DFT results

According to r²SCAN on r²SCAN+rVV10 geometries, a surface Al atom (bonded to 4 O, and to O of the adsorbate; 1.6 Å below the adsorbate-free surface's top heavy atom) beside intact adsorbed MeOH on hydroxylated (0001) surface of α-Al2O3 with OH coverages of 5.1 nm⁻² (terminal) and 5.1 nm⁻² (bridging) (0.73 nm⁻² coverage) (remark: a bond of the surface opens) has a Bader effective charge of aluminum in the ground state of 2.50 e and a Bader charge of Al with the core hole (hole charge included) of 2.97 e.